## SrCa$_{2}$F$_{6}$(110) slab [Immm, No. 71], 9.8 Å thick
HSE06@PBE results
electron affinity: 1.2 eV

## HgSO$_{4}$(100) slab [Pmn2$_{1}$, No. 31], 6.6 Å thick
LDA results
electron affinity: 6.1 eV

## GaAl4As3Sb2 [R3m], (11-20) surface, 4.2 Å film
PBE results
electron affinity: 3.7 eV

## In3AlN4 [P3m1], (11-20) surface, 5.1 Å film
PBEsol results
electron affinity: 4.7 eV

## Na$_{3}$HF$_{2}$(001) slab [C2/m, No. 12], 6.3 Å thick
PBE results
electron affinity: 0.8 eV

## Si$_{2}$CGe(100) slab [Pmn2$_{1}$, No. 31], 8.4 Å thick
PBE results
electron affinity: 4.5 eV

## ordered In$_{0.5}$Ga$_{0.5}$S [P6$_{3}$mc, No. 186], two-dimensional (2D) nanosheet, 3-layer stack
LDA results
remark: doubtful
electron affinity: 5.6 eV

## ScCl$_{3}$, two-dimensional (2D) nanosheet
PBE results
electron affinity: 4.3 eV

## ordered Mg$_{0.5}$Zn$_{0.5}$Se, thin (11-20)-oriented layer, ca. 10 Å thick
PBEsol results
electron affinity: 3.7 eV

## ZrSn$_{3}$S$_{8}$ [P2/m, No. 10], two-dimensional (2D) nanosheet, 2-layer stack
r2SCAN+rVV10 results
electron affinity: 5.9 eV

## BiSbSe$_{2}$Te [P2/m, No. 10], two-dimensional (2D) nanosheet, 1-layer slab
PBEsol+D3(BJ) results
electron affinity: 4.7 eV

## Ba$_{2}$PtH$_{6}$(110) slab [Cmce, No. 64], 10.9 Å thick
PBEsol results
electron affinity: 1.8 eV